orthorhombic SrCaMgPAs (No. 36), under biaxial strain of +3.6% in the (100) plane; DFT-HSE06; d_max from Mg to its first coordination shell 2.822 Å; εzz (z normal to the (100) plane) -1.773 %
Zn2GaMg (Pmma), -2% uniaxial strain along [001]; DFT-r2SCAN; d_max from Mg to its first coordination shell 3.056 Å; mean strain normal to the load axis 0.649 %
orthorhombic Mg₂AlSbN₄ (No. 31), -0.75% [001] uniaxial strain; DFT-HSE06; d_max from Mg to its first coordination shell 2.102 Å; mean strain normal to the load axis 0.175 %
Mg2PN3 (Cmc21), -0.75% uniaxial strain along [001]; DFT-HSE06; d_max from Mg to its first coordination shell 2.138 Å; mean strain normal to the load axis 0.197 %
orthorhombic dimagnesium titanate (No. 74); DFT-HSE06; d_max from Mg to its first coordination shell 2.139 Å